Computed values

Ir11Zn6B6 (space group Pmmm) by DFT (r2SCAN) -> average imaginary part of the interband relative permittivity (800–2500 nm) 28
NbPd2Pt9 (space group P4/mmm) by DFT (r2SCAN) -> average imaginary part of the interband relative permittivity (800–2500 nm) 78
CaRuIrSi2 (space group I-4m2) by DFT (r2SCAN) -> average imaginary part of the interband relative permittivity (800–2500 nm) 18
Mg2Au4ZnIn (space group R-3m) by DFT (r2SCAN) -> average imaginary part of the interband relative permittivity (800–2500 nm) 35
MgTiCu4Al2 (space group P4/mmm) by DFT (r2SCAN) -> average imaginary part of the interband relative permittivity (800–2500 nm) 26
CaAgAuZn2 (space group Imm2) by DFT (r2SCAN) -> average imaginary part of the interband relative permittivity (800–2500 nm) 43
SrZrCu4Al2 (space group P-6m2) by DFT (r2SCAN) -> average imaginary part of the interband relative permittivity (800–2500 nm) 26
Ti2PdCu3Al2 (space group P-4m2) by DFT (r2SCAN) -> average imaginary part of the interband relative permittivity (800–2500 nm) 29
La3CuIn3Ge2 (space group P-62m) by DFT (r2SCAN) -> average imaginary part of the interband relative permittivity (800–2500 nm) 34
FeRh3Ga2 (space group P-3m1) by DFT (r2SCAN) -> average imaginary part of the interband relative permittivity (800–2500 nm) 22
Sc3Pd4Ge4 (space group Immm) by DFT (r2SCAN) -> average imaginary part of the interband relative permittivity (800–2500 nm) 21
Ti2IrCu (space group P4/mmm) by DFT (r2SCAN) -> average imaginary part of the interband relative permittivity (800–2500 nm) 39
Ba3Ag4Ge4 (space group Immm) by DFT (r2SCAN) -> average imaginary part of the interband relative permittivity (800–2500 nm) 21
Sc6PdAs2Se3 (space group C2/m) by DFT (r2SCAN) -> average imaginary part of the interband relative permittivity (800–2500 nm) 22
La2YRh4Sn3 (space group P-4m2) by DFT (r2SCAN) -> average imaginary part of the interband relative permittivity (800–2500 nm) 30
TbAu2Si2 (space group I4/mmm) by DFT (r2SCAN) -> average imaginary part of the interband relative permittivity (800–2500 nm) 23
BaNiGe (space group C2/m) by DFT (r2SCAN) -> average imaginary part of the interband relative permittivity (800–2500 nm) 22
Sc3Pd2Ge4 (space group C2/m) by DFT (r2SCAN) -> average imaginary part of the interband relative permittivity (800–2500 nm) 27
YIr3Ge2 (space group P6/mmm) by DFT (r2SCAN) -> average imaginary part of the interband relative permittivity (800–2500 nm) 23
BaCuAgSb2 (space group P4/nmm) by r²SCAN+rVV10 -> average imaginary part of the interband relative permittivity (800–2500 nm) 15
La2Si2I (space group Imma) by r²SCAN+rVV10 -> average imaginary part of the interband relative permittivity (800–2500 nm) 11
TbCuAl (space group P-62m) by DFT (r2SCAN) -> average imaginary part of the interband relative permittivity (800–2500 nm) 33
Hf2AlN MAX phase by DFT (r2SCAN) -> average imaginary part of the interband relative permittivity (800–2500 nm) 22
MgZn2Al2 (space group I4/mmm) by DFT (r2SCAN) -> average imaginary part of the interband relative permittivity (800–2500 nm) 13